First-principles data

r²SCAN+rVV10 run on Be4 Cd1 Te5 (101) surface [I-4m2, No. 119] (remark: may be polar) finished: surface formation energy = 0.58 J m-2
r²SCAN run on Co7 Pt1 (111) surface [Fm-3m, No. 225] finished: surface formation energy = 2.12 J m-2
r²SCAN run on Ca2 In2 O5 (141) surface [Pnma, No. 62] finished: surface formation energy = 1.26 J m-2
r²SCAN run on Ba1 O5 Sr4 (31-2) surface [C2/m, No. 12] finished: surface formation energy = 0.55 J m-2
r²SCAN run on Hf3 In1 O1 (023) surface [Cmcm, No. 63] finished: surface formation energy = 1.65 J m-2
r²SCAN run on C40 TiSi₂ (0001) surface [P6₂22, No. 180] finished: surface formation energy = 1.88 J m-2
r²SCAN run on FeZrSbO6 [P21/c], (021) surface finished: surface formation energy = 1.26 J m-2
r²SCAN run on Nb1 Ni6 W1 (021) surface [Pmm2, No. 25], treated as non-magnetic finished: surface formation energy = 2.65 J m-2